cubic strontium difluoride by PBE -> average electron effective mass 0.51 m₀
Zr2BaCaO6 in Amm2 by PBE -> average electron effective mass 0.70 m₀
TiPbY2O6 in R32 by optB88-vdW -> average electron effective mass 2.32 m₀
GaScSi2O7 in C2 by PBEsol -> average electron effective mass 0.57 m₀
Sr2CP2Cl2 in C2/m, -1% biaxial strain in the (001) plane by PBE (remark: doubtful) -> average electron effective mass 3.11 m₀
β-Si3N4 in P63/m, +1.5% shear strain between [11-20] and [1-100] by PBE+D3 -> average electron effective mass 0.49 m₀ [measured: Si3N4 (amorphous): electron mass 0.5 m_e (film, approximate value)]
cadmium(II) sulfide in P63mc, +0.5% biaxial strain in the (10-10) plane by PBEsol -> average electron effective mass 0.11 m₀ [measured: unstrained CdS (phase not stated): electron mass 0.2 m_e (isotropic)]
ordered GeS0.5Se0.5 in Pmn21, +1.6% biaxial strain in the (010) plane, other dimensions held by LDA (remark: doubtful) -> average electron effective mass 0.27 m₀
ordered Si0.75Ge0.25O2 in R-3, +1.5% biaxial strain in the (0001) plane by PBEsol -> average electron effective mass 0.37 m₀
SnZnSeTe in P3m1 by PBEsol -> average electron effective mass 0.39 m₀
rhombohedral BaTiO3 in R3m, -1.5% uniaxial strain along [0001] by PBEsol (remark: doubtful) -> average electron effective mass 0.85 m₀ [measured: unstrained BaTiO3 (P4mm): electron mass 6.5 m_e]
antimony sulfochloride in Pnma by LDA -> average electron effective mass 0.71 m₀